Calculated properties

BEEF-vdW run on hexagonal intermetallic IrNi₅ (P-62m, no. 189), neutral Ni-on-Ir antisite defect (Ni_Ir), Ir-rich limit, 36-atom supercell (remark: doubtful: it includes the strain energy of another functional's geometry) finished: defect formation energy = -0.19 eV
r2SCAN run on tetragonal RbK₂PtO₄ (rubidium potassium platinum oxide) (I-4m2, no. 119), (100) surface plane, slab thickness = 15.8 Å finished: density of states within about 0.2 eV of the Fermi level = 1.448 states/eV per atom
PBEsol run on orthorhombic intermetallic NbWMo₂ (010) (Immm, no. 71), slab thickness = 9.0 Å finished: density of states within about 0.2 eV of the Fermi level = 0.708 states/eV per atom
PBEsol run on tetragonal intermetallic BaZnAl₃ (100) (I-4m2, no. 119), slab thickness = 11.2 Å finished: surface energy = 0.92 J/m²
PBEsol run on tetragonal RuNdAsO (P4/nmm, no. 129) finished: density of states within about 0.2 eV of the Fermi level = 1.682 states/eV per atom, spin polarisation near the Fermi level = 85.23 %, largest spin moment on one atom = 2.872 μB
r2SCAN+D3(BJ) run on CaGa4O7 (C2/c), Re substituting for Ga (site 2 of 2), 1 in 8 finished: net spin moment of the cell = 2 μB, largest spin moment on one atom = 0.993 μB
vdW-DF2 run on monoclinic TaRuSi (tantalum ruthenium silicide) (P2₁/m, no. 11), (010) surface plane, slab thickness = 7.4 Å finished: work function = 4.83 eV
HSE06 run on tetragonal intermetallic NbAu₄ (001) (I4/mmm, no. 139), slab thickness = 10.2 Å finished: computed band gap = 0.00 eV